Computed values

GaGe<sub>5</sub> (P-3m1, trigonal)
functional: hybrid DFT (HSE06)
electronic density of states near the Fermi level (within about 0.2 eV): 0.428 states/eV per atom

ZnPtSb (F-43m, cubic)
functional: mBEEF
electronic density of states near the Fermi level (within about 0.2 eV): 0.329 states/eV per atom
avg. Fermi velocity v<sub>F</sub>: 9.638 10⁵ m/s

LaPtAs (I41md), +3% biaxial strain in the (110) plane
functional: DFT (PBEsol)
electronic density of states near the Fermi level (within about 0.2 eV): 0.495 states/eV per atom
E<sub>strain</sub>: 21.94 meV atom⁻¹
average in-plane stress (σ<sub>xx</sub> + σ<sub>yy</sub>)/2 (tensile > 0): 4.966 GPa

1T-platinum(IV) selenide (P-3m1, trigonal), +0.75% shear strain between [11-20] and [0001]
functional: DFT (LDA)
remark: doubtful: it relaxed to a cell whose proportions differ from the given one's by over 8%
electronic density of states near the Fermi level (within about 0.2 eV): 0.276 states/eV per atom
avg. Fermi velocity v<sub>F</sub>: 4.734 10⁵ m/s
E<sub>strain</sub>: 0.171 meV atom⁻¹
τ<sub>shear</sub>: 0.371 GPa

SrMgZrPt<sub>2</sub> (I-4m2, tetragonal)
functional: BLYP
electronic density of states near the Fermi level (within about 0.2 eV): 0.761 states/eV per atom

Fe3PtN (Pm-3m)
functional: OFR2
electronic density of states near the Fermi level (within about 0.2 eV): 0.741 states/eV per atom
spin polarisation in the vicinity of the Fermi level: -69.31 %
maximum atom-resolved spin moment: 2.603 Bohr magnetons

Ca<sub>4</sub>Zn (I4/m, tetragonal)
functional: DFT (PBEsol)
electronic density of states near the Fermi level (within about 0.2 eV): 0.986 states/eV per atom
Voigt–Reuss–Hill shear modulus: 10.19 GPa
E<sub>VRH</sub>: 26.46 GPa
elastic stiffness coefficient c<sub>11</sub>: 31.71 GPa
elastic stiffness coefficient c<sub>12</sub>: 20.47 GPa
elastic stiffness coefficient c<sub>13</sub>: 11.03 GPa

ZnPd<sub>5</sub>As (P4/mmm, tetragonal), on the lattice of MgPd5As
functional: DFT (PBEsol)
electronic density of states near the Fermi level (within about 0.2 eV): 0.444 states/eV per atom

HfZrAg (P4/nmm, tetragonal)
functional: hybrid DFT (HSE06)
electronic density of states near the Fermi level (within about 0.2 eV): 0.619 states/eV per atom

Pb2Fe2OS2F2 (I4/mmm)
functional: DFT (LDA)
electronic density of states near the Fermi level (within about 0.2 eV): 0.579 states/eV per atom
spin polarisation in the vicinity of the Fermi level: -45.69 %
maximum atom-resolved spin moment: 3.101 Bohr magnetons

sodium ozonide (P2<sub>1</sub>, monoclinic)
functional: OFR2
electronic density of states near the Fermi level (within about 0.2 eV): 1.149 states/eV per atom

MnPd<sub>5</sub> (Cmmm, orthorhombic)
functional: mBEEF
electronic density of states near the Fermi level (within about 0.2 eV): 0.678 states/eV per atom
spin polarisation in the vicinity of the Fermi level: -22.10 %
maximum atom-resolved spin moment: 4.206 Bohr magnetons

Mg<sub>4</sub>RhNi (I422, tetragonal)
functional: AM05
remark: doubtful
electronic density of states near the Fermi level (within about 0.2 eV): 0.459 states/eV per atom

Co<sub>4</sub>ZrTaSi<sub>4</sub> (Cmmm, orthorhombic), -0.8% biaxial strain in the (001) plane
functional: hybrid DFT (HSE06)
electronic density of states near the Fermi level (within about 0.2 eV): 0.287 states/eV per atom
E<sub>strain</sub>: 2.536 meV atom⁻¹
average in-plane stress (σ<sub>xx</sub> + σ<sub>yy</sub>)/2 (tensile > 0): -4.091 GPa

Pt2Mo-type VNi2 (Immm)
functional: DFT (r2SCAN)
electronic density of states near the Fermi level (within about 0.2 eV): 0.815 states/eV per atom
avg. Fermi velocity v<sub>F</sub>: 3.646 10⁵ m/s

TaCo<sub>2</sub> (Cmmm, orthorhombic)
functional: AM05
electronic density of states near the Fermi level (within about 0.2 eV): 0.553 states/eV per atom

Hf<sub>4</sub>O (Pm-3m, cubic)
functional: DFT (LDA)
electronic density of states near the Fermi level (within about 0.2 eV): 0.668 states/eV per atom

Au<sub>5</sub>Ag (P-6m2, hexagonal)
functional: vdW-DF
electronic density of states near the Fermi level (within about 0.2 eV): 0.283 states/eV per atom

Co<sub>2</sub>PdSn<sub>4</sub> (R-3m, rhombohedral)
functional: BLYP
electronic density of states near the Fermi level (within about 0.2 eV): 0.737 states/eV per atom

NbZr<sub>3</sub>CN<sub>3</sub> (Pmm2, orthorhombic)
functional: DFT (r2SCAN)
remark: doubtful: the k-mesh, or the interpolation on it, may be too coarse
electronic density of states near the Fermi level (within about 0.2 eV): 0.328 states/eV per atom

YPt<sub>2</sub>Zn (I4/mmm, tetragonal)
functional: hybrid DFT (HSE06)
electronic density of states near the Fermi level (within about 0.2 eV): 0.271 states/eV per atom
avg. Fermi velocity v<sub>F</sub>: 8.437 10⁵ m/s

TiW2Ru (Immm)
functional: optB88-vdW
electronic density of states near the Fermi level (within about 0.2 eV): 0.638 states/eV per atom
avg. Fermi velocity v<sub>F</sub>: 5.196 10⁵ m/s

Ni<sub>3</sub>S (Cmcm, orthorhombic)
functional: DFT (r2SCAN)
electronic density of states near the Fermi level (within about 0.2 eV): 0.815 states/eV per atom
Voigt–Reuss–Hill shear modulus: 56.45 GPa
E<sub>VRH</sub>: 150.2 GPa
Hill-averaged Poisson ratio: 0.331
longitudinal wave velocity of the polycrystalline aggregate: 5.483 km s⁻¹
speed of sound (shear waves, polycrystal): 2.758 km s⁻¹

SrMgGa<sub>3</sub> (I-4m2, tetragonal)
functional: DFT (r2SCAN)
electronic density of states near the Fermi level (within about 0.2 eV): 0.246 states/eV per atom